Compound	Case	Method	Remark	Result
solid C2H4Cl6Ge2 (SMILES [Cl][Ge]([Cl])([Cl])[CH2][CH2][Ge]([Cl])([Cl])[Cl])	hypothetical molecular crystal built by substitution into the Si analogue's structure, P21/c, 2 f.u. per primitive cell	r2SCAN-D4//rev-vdW-DF2	the same calculation in rev-vdW-DF2 missed its lab check on differences between like compounds; melting and decomposition are ignored	log10 of the vapor pressure in Pa at 0 °C 1.0; log10 of the vapor pressure in Pa at 25 °C 2.2; log10 of the vapor pressure in Pa at 50 °C 3.3; log10 of the vapor pressure in Pa at 100 °C 4.9; T_subl at p_sat = 1 Torr 296 K
Fe2(CO)6(S2) crystal	molecular crystal, space group P-1, Z = 2 in the primitive cell	r2SCAN-D4//rev-vdW-DF2	the same calculation in rev-vdW-DF2 missed its lab check on differences between like compounds; melting and decomposition are ignored; this method overstates metal-organics' vapor pressures, on average over tenfold	log10 of the vapor pressure in Pa at -25 °C -1.1; log10 of the vapor pressure in Pa at 25 °C 1.8; log10 of the vapor pressure in Pa at 75 °C 3.8; T_subl at p_sat = 1 Torr 305 K
solid Rh(acac)(C2H4)2	4 formula units per primitive unit cell of the Pnma molecular crystal	rev-vdW-DF2	this method missed its lab check on differences between like compounds; melting and decomposition are ignored; this method overstates metal-organics' vapor pressures, on average over tenfold; this functional's sublimation energies depend on the pseudopotentials	log10 of the vapor pressure in Pa at 25 °C -0.9; log10 of the vapor pressure in Pa at 50 °C 0.4; log10 of the vapor pressure in Pa at 100 °C 2.5; log10 of the vapor pressure in Pa at 150 °C 4.1; T_subl at p_sat = 1 Torr 363 K
solid Zn(Et)2	molecular crystal, space group I41md, Z = 2 in the primitive cell	r2SCAN+rVV10//rev-vdW-DF2	the same calculation in rev-vdW-DF2 missed its lab check on differences between like compounds; melting and decomposition are ignored	log10 of the vapor pressure in Pa at -75 °C -4.7; log10 of the vapor pressure in Pa at -25 °C -0.7; log10 of the vapor pressure in Pa at 25 °C 2.0; T_subl at p_sat = 1 Torr 301 K
solid C2H4Cl6Si2 (SMILES Cl[Si](Cl)(Cl)CC[Si](Cl)(Cl)Cl)	molecular crystal, space group P21/c, Z = 2 in the primitive cell	r2SCAN+rVV10//rev-vdW-DF2	the same calculation in rev-vdW-DF2 missed its lab check on differences between like compounds; melting and decomposition are ignored	log10 of the vapor pressure in Pa at 0 °C -0.1; log10 of the vapor pressure in Pa at 25 °C 1.2; log10 of the vapor pressure in Pa at 50 °C 2.3; log10 of the vapor pressure in Pa at 100 °C 4.1; T_subl at p_sat = 1 Torr 319 K
solid Ga(C7H13N2)(Me)2 (C7H13N2 has SMILES CN=C(C)C=C(C)[N-]C)	molecular crystal, space group Pmmn, 2 formula units per primitive cell, hypothetical packing copied from the Al analogue	rev-vdW-DF2	this method missed its lab check on differences between like compounds; melting and decomposition are ignored; this method overstates metal-organics' vapor pressures, on average over tenfold; this functional's sublimation energies depend on the pseudopotentials	log10 of the vapor pressure in Pa at 25 °C -0.8; log10 of the vapor pressure in Pa at 75 °C 1.6; log10 of the vapor pressure in Pa at 125 °C 3.4; T_subl at p_sat = 1 Torr 360 K
solid Cu(C7H10)(tfac) (C7H10 has SMILES C=C(C)C#CCC)	molecular crystal, space group P-1, Z = 2 in the primitive cell	PBE0-D4//rev-vdW-DF2	the same calculation in rev-vdW-DF2 missed its lab check on differences between like compounds; melting and decomposition are ignored; this method overstates metal-organics' vapor pressures, on average over tenfold	log10 of the vapor pressure in Pa at 25 °C -0.3; log10 of the vapor pressure in Pa at 50 °C 1.2; log10 of the vapor pressure in Pa at 100 °C 3.4; log10 of the vapor pressure in Pa at 150 °C 5.1; T_subl at p_sat = 1 Torr 343 K
Al2Br6 crystal	molecular crystal, space group P21/c, Z = 2 in the primitive cell	PBE0-D4//rev-vdW-DF2	the same calculation in rev-vdW-DF2 missed its lab check on differences between like compounds; melting and decomposition are ignored; a very soft mode may overstate the entropy and pressure	log10 of the vapor pressure in Pa at 25 °C -2.1; log10 of the vapor pressure in Pa at 50 °C -0.7; log10 of the vapor pressure in Pa at 100 °C 1.4; log10 of the vapor pressure in Pa at 150 °C 3.0; T_subl at p_sat = 1 Torr 394 K
solid C12H32N4Si (SMILES CC(C)N[Si](NC(C)C)(NC(C)C)NC(C)C)	molecular crystal, space group C2, 1 formula unit per primitive cell	r2SCAN-D4//rev-vdW-DF2	the same calculation in rev-vdW-DF2 missed its lab check on differences between like compounds; melting and decomposition are ignored	log10 of the vapor pressure in Pa at 25 °C -2.0; log10 of the vapor pressure in Pa at 75 °C 1.0; log10 of the vapor pressure in Pa at 125 °C 3.2; log10 of the vapor pressure in Pa at 175 °C 4.8; T_subl at p_sat = 1 Torr 373 K
solid Sb4O6 (SMILES [O]1[Sb]2[O][Sb]3[O][Sb]1[O][Sb]([O]2)[O]3)	molecular crystal, space group Fd-3m, 2 formula units per primitive cell	r2SCAN+rVV10//rev-vdW-DF2	the same calculation in rev-vdW-DF2 missed its lab check on differences between like compounds; melting and decomposition are ignored	log10 of the vapor pressure in Pa at 25 °C -24.2; log10 of the vapor pressure in Pa at 550 °C 0.7; log10 of the vapor pressure in Pa at 600 °C 1.5; log10 of the vapor pressure in Pa at 650 °C 2.2; T_subl at p_sat = 1 Torr 920 K
solid Ga2(C2H6NO)2(Me)4 (C2H6NO has SMILES CN(C)[O-])	molecular crystal, space group P21/c, Z = 2 in the primitive cell	rev-vdW-DF2	this method missed its lab check on differences between like compounds; melting and decomposition are ignored; this method overstates metal-organics' vapor pressures, on average over tenfold; this functional's sublimation energies depend on the pseudopotentials	log10 of the vapor pressure in Pa at 25 °C -0.4; log10 of the vapor pressure in Pa at 75 °C 2.0; log10 of the vapor pressure in Pa at 125 °C 3.9; T_subl at p_sat = 1 Torr 350 K
solid In(C5H10NOS)3 (C5H10NOS has SMILES CCN(CC)C(=O)[S-])	molecular crystal, space group P-1, 2 formula units per primitive cell	r2SCAN+rVV10//rev-vdW-DF2	the same calculation in rev-vdW-DF2 missed its lab check on differences between like compounds; melting and decomposition are ignored; a very soft mode may overstate the entropy and pressure	log10 of the vapor pressure in Pa at 25 °C -11.1; log10 of the vapor pressure in Pa at 175 °C -0.2; log10 of the vapor pressure in Pa at 225 °C 1.9; log10 of the vapor pressure in Pa at 275 °C 3.7; T_subl at p_sat = 1 Torr 504 K